{"formula": "VCu3O6", "sg": "Cmc2_1", "xc": "PBEsol", "net magnetic moment [μB per atom]": 0.20}
{"formula": "VMn3Te8", "sg": "R-3m", "xc": "rVV10", "net magnetic moment [μB per atom]": 0.87}
{"formula": "V2TiO5", "sg": "Cmcm", "case": "(001)-oriented surface, 4.9 Å film", "xc": "HISS", "net magnetic moment [μB per atom]": 0.50}
{"formula": "U2TlSe6", "sg": "Immm", "case": "(100) surface, 7.8 Å film", "xc": "LDA", "net magnetic moment [μB per atom]": 0.45}
{"formula": "LiVSi2O6 clinopyroxene", "sg": "C2/c", "case": "(001)-oriented surface, 9.9 Å film", "xc": "PBEsol", "net magnetic moment [μB per atom]": 0.20}
{"formula": "MnIr3", "sg": "Pm-3m", "case": "(111)-oriented surface, 8.7 Å film", "xc": "r2SCAN", "net magnetic moment [μB per atom]": 0.77}
{"formula": "Sc2TiMnSi2", "sg": "P-4m2", "case": "(001)-oriented surface, 14.1 Å film", "xc": "MS0", "remark": "doubtful", "net magnetic moment [μB per atom]": 0.21}
{"formula": "BaCoO3", "sg": "Cmcm", "xc": "r2SCAN", "net magnetic moment [μB per atom]": 0.60}
{"formula": "CoPtCuAl5", "sg": "P4mm", "case": "(110) surface, 10.0 Å film", "xc": "r2SCAN", "net magnetic moment [μB per atom]": 0.08}
{"formula": "FePd3", "sg": "R-3m", "experiment": "FePd3 (Cu3Au type, Pm-3m): saturation moment per atom = 1 μB (approximate value)", "xc": "MS-PBEl", "net magnetic moment [μB per atom]": 1.01}
{"formula": "Rh4CoNi5", "sg": "C2/m", "case": "(100) surface, 12.8 Å film", "xc": "LDA", "net magnetic moment [μB per atom]": 0.66}
{"formula": "FeRhNi2", "sg": "I4/mmm", "case": "(100)-oriented surface, 5.3 Å film", "xc": "HSE12s", "net magnetic moment [μB per atom]": 1.58}
{"formula": "Sc3CoIn2", "sg": "P4/mmm", "case": "(110)-oriented surface, 6.7 Å film", "xc": "vdW-DF2", "net magnetic moment [μB per atom]": 0.05}
{"formula": "MnCO3", "sg": "P2/c", "xc": "vdW-DF-C09", "remark": "not the ground state", "net magnetic moment [μB per atom]": 1.00}
{"formula": "MnZnF4", "sg": "P21/c", "case": "(010) surface, 4.8 Å film", "xc": "HSE06", "remark": "not the ground state", "net magnetic moment [μB per atom]": 0.83}
{"formula": "Co2TiSnO6", "sg": "R3", "xc": "PBEsol", "net magnetic moment [μB per atom]": 0.60}
{"formula": "LaMn2SiN", "sg": "Cmcm", "xc": "HSE06", "remark": "not the ground state", "net magnetic moment [μB per atom]": 1.29}
{"formula": "TiFePt2", "case": "(100) film, about 8 Å thick ({110} on the underlying tetragonal axes), with Mn for the outermost Fe", "xc": "LDA", "remark": "doubtful", "net magnetic moment [μB per atom]": 0.71}
{"formula": "Pd3Ni", "case": "(0001) film, about 9 Å thick, with Co for the outermost Pd", "xc": "PBEsol", "net magnetic moment [μB per atom]": 0.99}
{"formula": "AgSnMnTe3", "sg": "P21/m", "case": "(010) surface, 8.1 Å film", "xc": "HISS", "net magnetic moment [μB per atom]": 0.67}
{"formula": "Mn4Co2SnSi", "sg": "P-4m2", "xc": "r2SCAN", "net magnetic moment [μB per atom]": 1.88}
{"formula": "Ta5Fe", "sg": "P4/mmm", "case": "(110) surface, 9.0 Å film", "xc": "r2SCAN", "net magnetic moment [μB per atom]": 0.11}
{"formula": "TbAg2Si2", "sg": "I4/mmm", "case": "(100) surface, 4.1 Å film", "xc": "r2SCAN", "net magnetic moment [μB per atom]": 1.20}
{"formula": "HfZr2Ag", "case": "thin film exposing the (110) face, about 9 Å thick, with Ti for the outermost Zr", "xc": "HSE06", "net magnetic moment [μB per atom]": 0.39}